We ran r2SCAN meta-GGA on GaLiO6Si2 clinopyroxene in C2/c and found that its pressure derivative of the band gap is 63.6 meV/GPa, its computed change in band gap per unit volumetric strain is -7.96 eV, its computed slope of the minimum direct gap vs. ln(V/V_0) is -8.07 eV and its bulk modulus is 125 GPa.
We ran r2SCAN meta-GGA on Mg4TiN4 in P-1 and found that its pressure derivative of the band gap is 14.3 meV/GPa, its computed change in band gap per unit volumetric strain is -1.90 eV, its computed slope of the minimum direct gap vs. ln(V/V_0) is -2.72 eV and its bulk modulus is 132 GPa.